SCAN predicts that YPdAu<sub>4</sub> [F-43m, cubic] has an average DOS within approximately ±0.2 eV of the Fermi level of 0.525 states/eV per atom.